First-principles data

The point defect Co_i in baddeleyite-type HfO2 (net spin 2 μB at charge +1 and 1 μB at charge 0, in a metastable form at charge 0) was studied in HISS (remark: such values missed their lab check), where its vertical electron photoionization energy of the defect in charge state 0 equals 2.07 eV.
The point defect Te_O in monoclinic Ga2O3 (on the O site with 3 Ga neighbours at a mean 1.91 Å, net spin 1 μB at charge +5 and 0 μB at charge +4) was studied in HSE06 hybrid DFT (remark: it has rearranged away from the named sites; one charge is never the lowest (negative U); the same atoms are lower as another defect; an unsure charge correction; the host also self-traps holes; such energies were too low in their lab check), where its vertical photoionization energy for hole emission from charge state +5 equals 2.38 eV.